[r²SCAN+rVV10] LiVWO6 (space group Cm): net magnetic moment μ = 0.00 μ_B/atom
[a learned potential, at 300 K with vibrations, on a structure that the potential relaxed and DFT didn't] Pt4PdHo (space group F-43m): MLIP atomic volume at room temperature with phonon contributions = 17.13 A^3/atom
[PBEsol] Al2RuTc (space group Fm-3m): crystal density = 7.78 g/cm³, N(E_F) = 0.96 per eV per atom
[r²SCAN+rVV10] CrSI (space group P42/mmc): crystal density = 4.84 g/cm³, energy relative to competing phases = 45 meV per atom, cohesive energy (E_coh) = 3.59 eV per atom
[r²SCAN+rVV10] Pb2OF2 (space group P42/nmc): crystal density = 8.35 g/cm³, energy relative to competing phases = -1 meV per atom, cohesive energy (E_coh) = 4.23 eV per atom [observed: density 8.16 g/cm³ (single crystal, measured density)]
[r2SCAN] ZnSr2P2 (space group Pmmn): average effective mass of the heavier carrier = 0.39 m_0
[r²SCAN+rVV10] ThCBr (space group C2/m): E_form = -1.26 eV per atom
[phonons alone in PBEsol, at 300 K] ZnCuPt2 (space group Fm-3m): electron λ_mfp(300 K) = 62.3 nm
[r2SCAN] MnKSe2 (space group I-4m2): E_form = -0.98 eV per atom
[HSE06] K2ClF6H (space group P4/mbm): calculated smallest valence-to-conduction band separation at the same k-point = 5.97 eV, crystal density = 2.40 g/cm³, energy relative to competing phases = 7 meV per atom
[r²SCAN+U] UCr2O6 (space group P-31m): E_form = -2.73 eV per atom
[r2SCAN] ThRhH6 (space group R-3m): net magnetic moment μ = 0.00 μ_B/atom
[PBEsol] osarsite (OsAsS): crystal density = 10.19 g/cm³ [observed: density 10.03 g/cm³ (arsenopyrite type, 298 K, X-ray density)]
[r²SCAN, from the Fermi surface] TcNb4Te4 (space group I4/m): ⟨ħω_p⟩ = 1.66 eV
[r²SCAN+U] rhombohedral Li3V2P3O12: net magnetic moment μ = 0.20 μ_B/atom
[HSE06+D3] In2ZnSe4 (space group P3m1): calculated bandgap = 0.83 eV [observed: In2ZnSe4 (phase not stated): band gap 1.82 eV (single crystal, photoelectric measurements)]
[r2SCAN] K2Mg(CO3)2 (space group R-3m) (remark: without LO-TO splitting): highest optical phonon frequency at Γ = 1444 cm-1
[r²SCAN+D4] ZnLaGeI (space group P-3m1): lowest optical phonon frequency at Γ = -15 cm-1, highest zone-centre vibrational frequency including the LO shift = 212 cm-1
[r2SCAN] VO2F (space group Pnma): ε_∞ = 4.10
[r2SCAN] HfCuCsS3 (space group Cmcm): E_form = -1.49 eV per atom
[r2SCAN] K2SnAs2S6 (space group P-3): hole effective mass in the heaviest direction = 5.73 m_0, splitting between the top two valence bands at the VBM = 0.37 eV, smallest splitting between the lowest and next conduction bands near the conduction band minimum = 1.42 eV, closest approach in energy of the top valence band to the next lower band around the VBM = 0.16 eV
[HSE06] PdPbO2 (space group Imma): calculated bandgap = 0.91 eV
[r2SCAN] BePt4Li4B (space group P4/m): V/N = 13.7 A^3/atom
[r2SCAN] Ge3P2 (space group Imma): net magnetic moment μ = 0.00 μ_B/atom